First-principles data

[RPBE on r²SCAN geometries] titanium carbide (TiC) (space group Fm-3m), Ir diffusing by the vacancy mechanism, substituting for C, as a complex with a vacant C site (remark: not checked against measurements; activation energies built on it missed their lab check): activation energy for migration in three dimensions = 2.32 eV, maximum saddle-point energy of the dopant-moving jumps, with the lowest dopant–vacancy pair as zero = 2.32 eV
[r2SCAN meta-GGA] fluorite calcium fluoride, Al hopping between interstitial positions, path: the lowest for long-range travel, charge +1 (remark: not checked against measurements): Em = 1.23 eV
[PBEsol on r²SCAN geometries] niobium carbide (NbC) (space group Fm-3m), Rh hopping between interstitial positions (remark: not checked against measurements; the ideal crystal is unstable in this method): activation energy for migration in three dimensions = 2.05 eV, formation energy of the highest transition state for Rh migration, referenced to bulk Rh = 8.93 eV
[r2SCAN meta-GGA] niobium trialuminide (NbAl3) (space group I4/mmm), K diffusing by the vacancy mechanism, substituting for Al, as a complex with a vacant Al site (remark: not checked against measurements; an upper bound; activation energies built on it missed their lab check): migration barrier within the (001) plane = 1.98 eV, upper bound on the migration barrier for three-dimensional diffusion = 2.66 eV, maximum saddle-point energy of the dopant-moving jumps, with the lowest dopant–vacancy pair as zero = 1.35 eV
[RPBE on r²SCAN geometries] ditungsten carbide (W2C) (space group P-31m), Na hopping between interstitial positions (remark: not checked against measurements): migration barrier within the (001) plane = 1.37 eV, activation energy for migration in three dimensions = 2.71 eV, formation energy of the highest transition state for Na migration, referenced to bulk Na = 7.95 eV
[DFT (PBEsol)] cubic zinc sulfide, vacancy-assisted diffusion of substitutional Ti on Zn sites, path: the lowest for long-range travel, charge 0 (remark: not checked against measurements): Em = 1.23 eV
[RPBE on r²SCAN geometries] ScAl (space group Pm-3m), Mn diffusing by the vacancy mechanism, substituting for Al, as a complex with a vacant Al site (remark: not checked against measurements; the whole cell distorts, so it may depend on the cell's size; an upper bound; activation energies built on it missed their lab check): activation energy for migration in three dimensions = 2.46 eV, maximum saddle-point energy of the dopant-moving jumps, with the lowest dopant–vacancy pair as zero = 1.41 eV
[RPBE on r²SCAN geometries] hafnium carbide (HfC) (space group Fm-3m), Ti hopping between interstitial positions (remark: not checked against measurements): activation energy for migration in three dimensions = 1.73 eV, formation energy of the highest transition state for Ti migration, referenced to bulk Ti = 8.77 eV